hydroxylated monoclinic HfO2(-111), with 2.3 terminal OH and 2.3 bridging OH per nm², O atom (bonded to C, and to Hf of the surface; O-C 1.18 Å, O-surface Hf 2.43 Å) of intact adsorbed CoCp(CO)2, coverage 0.76 per nm²
functional: r2SCAN on r2SCAN+rVV10 geometries
remark: a bond of the surface opens
O Bader charge (ground state): -1.24 e

bare (0001) surface of α-Al2O3, surface O atom (bonded to 3 Al, and to Ti of the adsorbate; level with the adsorbate-free surface's top heavy atom; one of 3 alike) beside reacted TiI4 (split into I3Ti (on Al and O) and I (on Al)), adsorption density 0.73 nm⁻²
functional: r2SCAN on r2SCAN+rVV10 geometries
remark: other products may be lower
O Bader charge (ground state): -1.48 e

hydroxylated α-cristobalite SiO2(101) (single silanols, 4.9 OH/nm²), O atom (in a molecule with no bond to the surface; bonded to C; accepting 2 H bonds from O) of intact adsorbed acetic acid, adsorption density 0.61 nm⁻²
functional: r2SCAN on r2SCAN+rVV10 geometries
O Bader charge (ground state): -1.24 e
Bader charge on core-ionised O, counting the hole's positive charge: -0.70 e
increase in the adsorbate's Bader electron population with the core hole (an overestimate of the charge transfer): 0.10

ordered Hf0.5Zr0.5O2 [Pc], hydrogen-oxygen pair (H_i–O_i), -1 charge state, polar o-phase, Hf and Zr ordered on alternate (001) planes, O site with O–Hf = 2.04–2.14 Å (×2) and O–Zr = 2.17 Å (×1)
functional: DFT (r2SCAN)
O Bader charge averaged over 2 atoms of the type with the higher signed value among 2 types 2.8 Å from the defect center: -1.29 e
QTAIM charge of a single Zr atom 2.9 Å away from the defect centre: 2.67 e
QTAIM charge of a single O atom 3.5 Å away from the defect centre: -1.31 e
QTAIM charge of a single O atom 3.6 Å away from the defect centre: -1.35 e
QTAIM charge of a single O atom 3.7 Å away from the defect centre: -1.31 e
QTAIM charge of a single Zr atom 3.8 Å away from the defect centre: 2.66 e

monoclinic zirconium oxide [P21/c], chlorine-hydrogen pair (Cl_O–H_i), charge state +2, at the O site coordinated by 3 Zr at 2.05–2.16 Å
functional: DFT (r2SCAN)
QTAIM charge of a single O atom 4.1 Å away from the defect centre: -1.29 e
QTAIM charge of a single Zr atom 4.2 Å away from the defect centre: 2.61 e
QTAIM charge of a single Zr atom 4.5 Å away from the defect centre: 2.66 e
QTAIM charge of a single O atom 6.1 Å away from the defect centre: -1.33 e

amorphous InGaZnO4 with a surface OH density of 6.9 nm⁻², surface O atom (bonded to H, Zn and Ga; donating an H bond to O; 0.5 Å below the adsorbate-free surface's top heavy atom) beside reacted MeOH (split into CH3O (on Ga) and H (on O)), adsorption density 0.86 nm⁻²
functional: r2SCAN on r2SCAN+rVV10 geometries
remark: one small patch, and a learned potential made the glass; the surface is metastable, as it has a lower form; other products may be lower
O Bader charge (ground state): -1.28 e
Bader charge on core-ionised O, counting the hole's positive charge: -0.87 e